[r2SCAN+rVV10] C14H14N2O (P-1): elastic constant C44 = 6.9 GPa, elastic constant C55 = 4.0 GPa, elastic constant C66 = 9.4 GPa, elastic constant C14 = 1.1 GPa, elastic constant C15 = 0.5 GPa, elastic constant C16 = 0.5 GPa
[DFT (r2SCAN)] ZnSiAsP (Cc): elastic constant C46 = -0.5 GPa